Calculated properties

transition-state theory on RPBE with r2SCAN+rVV10's prefactor predicts that an isolated Bi adatom on Cu(100) (remark: the same calculation in r2SCAN+rVV10 missed its lab check on barriers; the prefactor is assumed, and may be tenfold off) has a site-exchange rate per path with a top-layer atom, 25 °C of 0.0048 s⁻¹, a site-exchange rate per path with a top-layer atom, 100 °C of 4.0 s⁻¹, a site-exchange rate per path with a top-layer atom, 250 °C of 8600 s⁻¹ and a site-exchange rate per path with a top-layer atom, 400 °C of 610000 s⁻¹.
transition-state theory on PBEsol predicts that a single Co adatom on Al(111) with Mn in a quarter of its top layer (remark: not checked against measurements; the adatom is metastable, as it's lower once it enters or rearranges the surface; the adatom is partly embedded, or the surface buckles under it; functionals disagree on its spin; the added element's arrangement is assumed; the prefactor is assumed, and may be tenfold off; only a scale, as the barrier is under 3 kT) has a site-exchange rate per path with a top-layer atom, 400 °C of 1e+12 s⁻¹.
transition-state theory on RPBE with PBEsol's prefactor predicts that a single Mo atom adsorbed on a pseudomorphic Co bilayer on Rh(111) (remark: not checked against measurements; it's partly embedded in the top layer; functionals disagree on its spin; the added element's arrangement is assumed; the prefactor is assumed, and may be tenfold off) has a site-exchange rate per path with a top-layer atom, 25 °C of 21000 s⁻¹, a site-exchange rate per path with a top-layer atom, 100 °C of 990000 s⁻¹, a site-exchange rate per path with a top-layer atom, 250 °C of 7.8e+07 s⁻¹ and a site-exchange rate per path with a top-layer atom, 400 °C of 8.7e+08 s⁻¹.
transition-state theory on RPBE with r2SCAN+rVV10's prefactor gives an isolated Pd adatom on Au(100) (remark: the same calculation in r2SCAN+rVV10 missed its lab check on barriers; the prefactor is assumed, and may be tenfold off) a site-exchange rate per path with a top-layer atom, 25 °C of 8.2e+07 s⁻¹, a site-exchange rate per path with a top-layer atom, 100 °C of 6.8e+08 s⁻¹, a site-exchange rate per path with a top-layer atom, 250 °C of 7.6e+09 s⁻¹ and a site-exchange rate per path with a top-layer atom, 400 °C of 2.9e+10 s⁻¹.